antiferrodistortive SrTiO$_{3}$, Ag atom occupying a Ti lattice site, charge 0, spin 1/2, about C1 symmetry, nucleus: Sr with 12 O at 2.57 to 2.95 Å, 3.39 Å from the atom with the most spin, mean of 2 alike by HSE06 hybrid DFT (remark: this charge is never the stable one; some of the distortion may be the host's own; the isotropic part lacks core polarization) -> isotropic hyperfine interaction constant A$_{iso}$ for ⁸⁷Sr 0.79 MHz, dipolar hyperfine coupling constant T of ⁸⁷Sr (A∥ = a$_{iso}$ + 2T) -0.02 MHz